| formula | space group | functional | result |
|---|---|---|---|
| MnRhZn | Cm | r²SCAN | single-crystal elastic constant C11 236 GPa; single-crystal elastic constant C12 138 GPa; single-crystal elastic constant C13 84.1 GPa; single-crystal elastic constant C22 192 GPa; single-crystal elastic constant C23 128 GPa; single-crystal elastic constant C33 215 GPa |
| C15 LuNi2 | - | r²SCAN | single-crystal elastic constant C11 200 GPa; single-crystal elastic constant C12 115 GPa; single-crystal elastic constant C44 72.6 GPa |